## orthorhombic NbTa3B4 in No. 25
r2SCAN+rVV10 results
remark: doubtful: it includes the strain energy of another functional's geometry
formation energy: -0.87 eV per atom

## orthorhombic NbRuCoAl in No. 47
PET-OMat-S (machine-learned potential) results
formation energy: -0.40 eV per atom

## monoclinic MgHg7O8 in No. 8
DFT-r2SCAN results
formation energy: -0.58 eV per atom

## trigonal Ca3Sc3Ge2TaO14 in No. 150
DFT-PBEsol results
formation energy: -2.96 eV per atom

## orthorhombic HfCoGa2 in No. 63
GAM results
remark: doubtful: it includes the strain energy of another functional's geometry
formation energy: -0.54 eV per atom

## monoclinic MoSeTe in No. 6
r2SCAN+D3(BJ) results
formation energy: -0.43 eV per atom

## rhombohedral Co3Al3Si in No. 166
PET-OMat-S (machine-learned potential) results
formation energy: -0.49 eV per atom

## monoclinic Ag2ZnSnSe2Te2 in No. 5
DFT-r2SCAN results
formation energy: -0.33 eV per atom

## orthorhombic Fe3Co2PdNi6 in No. 25
DFT (LDA) results
remark: doubtful: it includes the strain energy of another functional's geometry
formation energy: -0.02 eV per atom

## monoclinic YSc2AlN4 in No. 8
DFT-r2SCAN results
formation energy: -1.83 eV per atom

## rhombohedral RuCoSi4 in No. 166
DFT-r2SCAN results
formation energy: -0.34 eV per atom

## cubic ZnScPdNi in No. 216
PET-OMat-S (machine-learned potential) results
formation energy: -0.58 eV per atom

## trigonal ZrCo2Sb2 in No. 164
DFT-r2SCAN results
formation energy: -0.20 eV per atom

## orthorhombic CuSnBi in No. 70
DFT-PBEsol results
formation energy: 0.09 eV per atom

## Ti5Ga6 in Cmmm
DFT-r2SCAN results
formation energy: -0.46 eV per atom

## tetragonal Ba4PbO5 in No. 79
DFT-r2SCAN results
formation energy: -2.51 eV per atom